NbW2Rh3Al6 (space group Cmmm, #65) was studied in r2SCAN, where its average distance from W to its 12 nearest neighbors equals 2.834 Å.